First-principles data

* BaAu2InSn intermetallic in I-4m2, tetragonal: DFT (r2SCAN) DOS within ~0.2 eV of EF 0.446 states/eV per atom
* SnGe3 in Cm: MS-B86bl DOS within ~0.4 eV of EF 0.069 states/eV per atom
* ZrPt6Zn5 intermetallic in Cmmm, orthorhombic, (010) slab, 18.0 Å film: hybrid DFT (HSE06) E_vac − EF 4.5 eV
* Cr4Ru intermetallic in I4/m, tetragonal, (100) slab, 9.6 Å film: HSE12s (remark: doubtful: it includes the strain energy of another functional's geometry) surface energy per unit area 3.4 J/m^2
* scandium phosphide (Sc3P2) in Pnma, orthorhombic, P-site As (7-fold site), 1 in 16: MACE-MPA-0 (machine-learned potential) substitution energy E_sub 0.4 eV
* HgCd2S2Te in I-4m2, tetragonal: Stillinger-Weber (force field) lowest zone-center optical phonon frequency (negative if imaginary) 70.19 cm^-1
* CsCl-type AlIr, Al-site Sb, 1 in 16: DFT (r2SCAN) DOS within ~0.4 eV of EF 0.525 states/eV per atom
* zirconium rhodium arsenide (Zr6RhAs2) in P31m, trigonal, neutral Zr monovacancy (14-fold site), 27-atom cell, from the pure elements: DFT (PBEsol) energy of formation 2.5 eV
* Mn3FeP2 in Pmc21, neutral P vacancy (site 1 of 2), 24-atom cell: PBEsol+DMFT largest paramagnetic-state d-shell local moment at long times 2.873 Bohr magnetons, largest instantaneous d-electron local moment 3.206 Bohr magnetons
* V3Fe3Al2 intermetallic in R3m, rhombohedral: DFT (r2SCAN) a-axis lattice constant 4.080 Å, c lattice constant 20.11 Å
* A15 Nb3Ge in Pm-3n, cubic, Nb-site Sn, 1 in 24: r²SCAN+SOC substitution energy E_sub 0.4 eV
* FeIr3Ga2 intermetallic in P4/mmm, tetragonal: PET-OMat-S (machine-learned potential) ΔEf -0.3 eV per atom
* TaIr intermetallic in I4_1/amd, tetragonal, (100) slab, 9.7 Å film: DFT (r2SCAN) E_vac − EF 4.5 eV
* In2BP3 in I-4m2, (100) surface, 3.7 Å film: sX-LDA EA 4.1 eV
* mercury zinc oxide (HgZn2O3) in Fdd2, orthorhombic, (010) slab, 5.1 Å film: BEEF-vdW (remark: doubtful: it includes the strain energy of another functional's geometry) surface energy per unit area 0.6 J/m^2
* Ta2NbCN2 in P3m1: hybrid DFT (HSE06) (remark: doubtful: it includes the strain energy of another functional's geometry) ΔEf -1.0 eV per atom